Computed values

Compound	Symmetry	Method	Remark	Result
Mn2KPS	Cmcm, #63	r2SCAN+rVV10	-	density 3.31 g/cc; cohesive energy (E_coh) 3.86 eV atom⁻¹
Mn6YGe2	I4/mmm, #139	r2SCAN+rVV10	-	atomic volume 16.5 A^3/atom
Cr5RbSe8	C2/m, #12	r2SCAN	-	density 5.25 g/cc; signed distance to the hull of all other phases (positive above) -19 meV per atom; cohesive energy (E_coh) 3.70 eV atom⁻¹
Pt3Mg4Gd	Immm, #71	r2SCAN	the magnetic order is undecided	magnetization M 0.00 Bohr magnetons per atom